Computed values

tetragonal Pt₂RhSn (#123) was studied in r2SCAN, where its lowest-energy plasmon equals 19.18 eV. orthorhombic SrIrZn (#74) was studied in r2SCAN, where its electric field gradient V_zz at Ir equals -25.7 ×10²¹ V/m² and its asymmetry parameter of the electric field gradient at Ir equals 0.14. rhombohedral Ba₄NdMn₃O₁₂ (#166) was studied in r2SCAN, where its mean-field transition temperature T_MF without 4f moments equals 88 K, its Weiss constant θ without 4f-electron moments equals 85 K, its energy width of the spin-wave spectrum equals 30 meV, its spin-wave exchange stiffness D equals 50 meV Å² and its exchange stiffness constant A_ex equals 0.56 pJ/m. rhombohedral Y₆ZrO₁₂ (#148) was studied in r2SCAN, where its magnetic moment per atom equals 0.11 μB per atom. Within r2SCAN+rVV10 with HSE06 band edges, the single-layer Bi₂Se₃/RuO₂(110) interface (remark: this method failed a lab check: a barrier's change between two contacts, against spectra) is found to have an electron Schottky barrier of -0.166 eV. Interstitial Sr in BaSr3O4 (Cmmm) was studied in r2SCAN with HSE06 band edges (remark: further charges may be stable), where its transition level ε(+/2+) measured down from the CBM equals 0.41 eV. P-6c2 BaTiSi3O9(11-20) on Fd-3m ZnAl2O4(111) was studied in r2SCAN+rVV10, where its ideal work of separation equals 1.13 J/m^2 and its interfacial dipole shift equals -1.37 eV. rhombohedral BiFeO₃(112̄0)/orthorhombic BaB₂Se₆(001) was studied in r2SCAN+rVV10, where its ideal work of separation equals 0.54 J/m^2 and its interfacial dipole shift equals -1.12 eV. Ta3WSe8 (Cm) was studied in r2SCAN+rVV10, where its hull distance equals 4 meV/atom. Within r2SCAN, Ir-193 Moessbauer spectrometry of orthorhombic Ti₂Ir (#63) is found to have an Ir Mössbauer ΔE_Q of 1.93 mm/s, an electric field gradient V_zz at Ir of 12.5 ×10²¹ V/m² and an asymmetry parameter of the electric field gradient at Ir of 0.09. cubic Ba₂CoTeO₆ (#225) was studied in r2SCAN+U, where its magnon velocity (minimum) equals 1.8 km s⁻¹. monoclinic HoVO₃ (#14) was studied in r2SCAN+U, where its ΔH_f equals -3.32 eV/atom. Within r2SCAN, hexagonal Y₁₀Al₃Sb₃ (#189) is found to have an electron count per formula unit in the interstitial region of 0.28. trigonal Li₂SrSiO₄ (lithium strontium orthosilicate) (#152) was studied in r2SCAN, where its largest linear electro-optic coefficient equals 0.05 pm/V, its largest EO figure of merit n³r equals 0.22 pm/V and its maximum electro-optic figure of merit n³r/ε (ε along the field) equals 0.03 pm/V. Within r2SCAN+SOC, p-type carriers in orthorhombic ScSnSe₃ (#36) (remark: The undoped crystal's own electrons and holes change the coefficient by 10 μV/K or more up to 10²¹ per cm³ at 300 K, up to 10²¹ at 600 K and up to 10²¹ at 900 K, and the second set's often at heavier doping and lower temperature too. Those values, of which some even have their sign reversed, hang on the overlap, and on giving electrons and holes the same relaxation time. r2SCAN can close a real gap. HSE06 gives these bands no gap) is found to have a thermopower at 300 K for a doping level of 1e+20 cm⁻³ of 2 μV/K. Within HSE06, the Vac_Sr defect in Sr-hardystonite (strontium zinc silicate) is found to have a transition level ε(-/0) measured from the VBM of 0.91 eV and a transition level ε(-/0) measured down from the CBM of 4.91 eV.